| formula | theory | remark | result |
|---|---|---|---|
| the reaction PCH3* → CH3* + P* on Al/Cu-terminated θ-CuAl2(101) | rev-vdW-DF2 | this method missed its lab check | activation barrier from the adsorbed reactant 1.11 eV |
| the reaction cyclo[CH(SiI3)CHCHCHCH]* → (Cp)* + SiI3* on Si-terminated Mo5Si3(110) | rev-vdW-DF2 | this method missed its lab check; the barrier may be far too high, as the path may not begin at the reactant's lowest pose; DFT didn't follow the whole path | activation barrier from the adsorbed reactant 0.88 eV; energy of the transition state relative to the gas-phase reactant -1.00 eV |